First-principles data

At the r²SCAN level, CdPbSSe (space group #8) (remark: doubtful: it includes the strain energy of another functional's geometry) shows an enthalpy of formation of -0.6 eV/atom. According to r²SCAN, SnNa2SeTe (space group #11) has an enthalpy of formation of -0.8 eV/atom. According to rMS-RPBEl, Pt2RhMo3 (space group #156) (remark: doubtful: it includes the strain energy of another functional's geometry) has an enthalpy of formation of 0.0 eV/atom. At the PBEsol level, SnVS3Se (space group #46) shows an enthalpy of formation of -0.6 eV/atom.